First-principles data

r²SCAN run on YGa3 [P63/mmc] finished: density = 6.45 g/cm³, energy above competing phases = 8 meV/atom, cohesive energy = 3.74 eV/atom, states at Fermi level = 0.25 per eV per atom
r²SCAN+rVV10 run on Ta6CN2 [P-31m, No. 162] finished: density = 15.56 g/cm³, energy above competing phases = 21 meV/atom, cohesive energy = 8.43 eV/atom, states at Fermi level = 0.29 per eV per atom
r²SCAN run on DyB2C [P4_2/mbc, No. 135] finished: density = 7.59 g/cm³, energy above competing phases = -10 meV/atom, states at Fermi level = 0.12 per eV per atom
r²SCAN run on Sc4Ta2W2Co11 [R-3m, No. 166] finished: density = 9.90 g/cm³, energy above competing phases = 39 meV/atom, cohesive energy = 5.44 eV/atom, states at Fermi level = 0.78 per eV per atom
r²SCAN run on TiTa2V2C3 [R-3m, No. 166] finished: density = 9.62 g/cm³, energy above competing phases = 50 meV/atom, cohesive energy = 7.30 eV/atom, states at Fermi level = 0.27 per eV per atom
r²SCAN run on Ti19Si8 [Cmmm] finished: density = 4.43 g/cm³, energy above competing phases = 20 meV/atom, cohesive energy = 5.29 eV/atom, states at Fermi level = 0.43 per eV per atom
r²SCAN run on HfWC2 [P6_3/mmc, No. 194] finished: density = 14.35 g/cm³, energy above competing phases = 18 meV/atom, cohesive energy = 8.00 eV/atom, states at Fermi level = 0.03 per eV per atom
r²SCAN run on Ga4Ti3O12 [C2/m, No. 12] finished: density = 4.93 g/cm³, energy above competing phases = 9 meV/atom, cohesive energy = 5.80 eV/atom
r²SCAN run on HfTa3Ni3Al5 [Cm, No. 8] finished: density = 9.81 g/cm³, energy above competing phases = 33 meV/atom, cohesive energy = 5.70 eV/atom, states at Fermi level = 0.60 per eV per atom
r²SCAN run on BiAlGe6O16 [Pmmn] finished: density = 6.58 g/cm³, cohesive energy = 4.92 eV/atom
r²SCAN run on La2Th2O7 [R-3m, No. 166] finished: density = 8.34 g/cm³, energy above competing phases = 3 meV/atom, cohesive energy = 7.56 eV/atom
r²SCAN+rVV10 run on TlGaO3 [P6_3/mmc, No. 194] finished: density = 8.79 g/cm³, cohesive energy = 4.26 eV/atom
r²SCAN run on BaC6 [P6_3/mmc, No. 194] finished: density = 4.07 g/cm³, energy above competing phases = -27 meV/atom, cohesive energy = 6.96 eV/atom, states at Fermi level = 0.21 per eV per atom
r²SCAN run on rutile GeO2 [P4_2/mnm, No. 136] finished: density = 6.22 g/cm³, energy above competing phases = -472 meV/atom, cohesive energy = 5.00 eV/atom [experiment: density = 6.24 g/cm³ (tetragonal), cohesive energy = 340.9 kcal/mol (rutile)]
r²SCAN run on Ta4CN3 [P-6m2] finished: density = 14.78 g/cm³, energy above competing phases = 102 meV/atom, cohesive energy = 7.81 eV/atom, states at Fermi level = 0.44 per eV per atom
r²SCAN run on Ni3ZnAl6 [P-3m1, No. 164] finished: density = 4.76 g/cm³, energy above competing phases = 17 meV/atom, cohesive energy = 4.17 eV/atom, states at Fermi level = 0.20 per eV per atom
r²SCAN run on tetragonal Zn3P2 finished: density = 4.69 g/cm³, energy above competing phases = -73 meV/atom, cohesive energy = 2.51 eV/atom [experiment: density = 4.55 g/cm³ (tetragonal, 286 K)]
r²SCAN run on Sr3Mo4O12 [Im-3m, No. 229] finished: density = 5.73 g/cm³, energy above competing phases = 45 meV/atom, cohesive energy = 5.84 eV/atom, states at Fermi level = 0.15 per eV per atom
r²SCAN run on NaMgZnAlS4 [P-42c, No. 112] finished: density = 2.54 g/cm³, cohesive energy = 3.79 eV/atom
r²SCAN run on TaW3 [Immm, No. 71] finished: density = 18.62 g/cm³, energy above competing phases = 5 meV/atom, cohesive energy = 8.06 eV/atom, states at Fermi level = 0.34 per eV per atom
GGA-PBEsol run on NaTh2B3N6 [C2/c, No. 15] finished: density = 6.97 g/cm³
r²SCAN run on Ti6Ge2Si [P-62m, No. 189] finished: density = 5.30 g/cm³, energy above competing phases = -18 meV/atom, cohesive energy = 5.21 eV/atom, states at Fermi level = 0.47 per eV per atom
r²SCAN run on Tl2Ge2O7 [Imma, No. 74] finished: density = 9.00 g/cm³, energy above competing phases = 36 meV/atom, cohesive energy = 4.21 eV/atom
r²SCAN run on Hf5ZnB8 [Pmmm, No. 47] finished: density = 11.29 g/cm³, energy above competing phases = 7 meV/atom, cohesive energy = 6.86 eV/atom, states at Fermi level = 0.10 per eV per atom